Simulation summary

formula, space group, system, method, remark, result, observed
SnSr4Te5, I4/mmm, -0.75% uniaxial strain along [001], DFT (r2SCAN), -, volume 37 Å³ per atom, -
AlBN2, Pm, at 10 GPa, HSE03, -, calculated band gap 4.2 eV, -
Si2TaZn, P4/mmm, -, PET-OMAD-S (machine-learned potential), -, elastic constant C11 133.3 GPa; elastic constant C12 161.4 GPa; elastic constant C13 122.6 GPa; elastic constant C33 249.2 GPa; elastic constant C44 86.72 GPa, -
LiNa3O4Sr2, Cm, -2% biaxial strain in the (100) plane, DFT (r2SCAN), -, "energy relative to the unstrained cell 5.044 meV/atom; mean in-plane stress, positive in tension -2.855 GPa", -
C2Lu4SbSn, P-6m2, -, HSE12s, -, volume 21 Å³ per atom, -
Pt3YZr2, P4/mmm, -, DFT (r2SCAN), -, volume 20 Å³ per atom, -
BiCuIn2Se2, I-4m2, -, SOGGA, -, elastic constant C44 17.55 GPa; Poisson's ratio (Hill average) 0.374; longitudinal speed of sound in a polycrystal 3.309 km/s; transverse speed of sound in a polycrystal 1.484 km/s; elastic Debye temperature 164.3 K, -
Br6InNa2Sc, R3, -, DFT (PBEsol), -, elastic constant C13 14.14 GPa; elastic constant C33 24.51 GPa; elastic constant C44 8.10 GPa; Poisson's ratio (Hill average) 0.349; longitudinal speed of sound in a polycrystal 2.646 km/s; transverse speed of sound in a polycrystal 1.274 km/s, -
Hf2MnRh, P4/mmm, -, MGGAC, -, density of states within about 0.2 eV of the Fermi level 0.252 states/eV per atom; mean Fermi velocity 4.188 10⁵ m/s, -
AgInSr, Imm2, "-2.25% biaxial strain in the (001) plane, other dimensions held", PET-OMAD-S (machine-learned potential), without LO-TO splitting, highest zone-center phonon frequency 150 cm⁻¹, -
C3Sc2Zr4, C2/m, -, DFT (LDA), -, density of states within about 0.2 eV of the Fermi level 0.730 states/eV per atom, -
Be3CdSe3Te, R3m, -, revTPSS, -, formation energy -0.6 eV per atom, -
cubic diamond (carbon), -, +1.2% biaxial strain in the (110) plane, DFT (r2SCAN), without LO-TO splitting, highest zone-center phonon frequency 1314 cm⁻¹, "unstrained C (diamond, Fd-3m): highest zone-centre phonon = 1332 cm⁻¹ (single crystal, T2g, Raman)"
half-Heusler GeIrNb, F-43m, -, DFT (r2SCAN), -, hole mass (harmonic mean over directions) 0.650 m_e, -
Cs3LaS6Sc2, Cm, -, HISS, -, bulk modulus 47 GPa, -
Ge2SiSn5, Cmm2, +1.5% biaxial strain in the (001) plane, DFT (r2SCAN), -, "density of states within about 0.2 eV of the Fermi level 0.086 states/eV per atom; energy relative to the unstrained cell 3.282 meV/atom; mean in-plane stress, positive in tension 1.151 GPa", -
Ag4Al3GaZr4, Imm2, -, SevenNet-l3i5 (machine-learned potential), -, formation energy -0.3 eV per atom, -
Cd2SSe2Sn2Te, Pmm2, -, PET-MAD-S 1.6 (machine-learned potential), -, volume 26 Å³ per atom, -
Al2InN4Sc, R-3m, at 2.5 GPa, DFT (PBEsol), without LO-TO splitting, highest zone-center phonon frequency 728 cm⁻¹, -
AsBa4P11, P1, -, PET-OMat-S (machine-learned potential), -, lowest optical phonon at the zone centre (negative if imaginary) 48.42 cm⁻¹, -
AsB3Bi3Ga, Cm, -, hybrid DFT (HSE06), -, calculated band gap 0.4 eV, -
CdNi2Sr, R-3m, -, DFT (PBEsol), -, elastic constant C33 82.97 GPa; elastic constant C44 13.76 GPa; Poisson's ratio (Hill average) 0.320; longitudinal speed of sound in a polycrystal 3.903 km/s; transverse speed of sound in a polycrystal 2.010 km/s; elastic Debye temperature 243.7 K, -
AgCuGa4, P4/mmm, -, DFT (PBEsol), -, volume 17 Å³ per atom, -
M-type LuTaO4, C2/c, -, DFT (r2SCAN), -, density 9.821 g/cm³; mean distance to the nearest neighbour 1.953 Å; lattice constant a 6.918 Å; lattice constant b 10.83 Å; lattice constant c 5.025 Å; β of the conventional cell 131.0 °, LuTaO4 (phase not stated): density = 9.75 g/cm³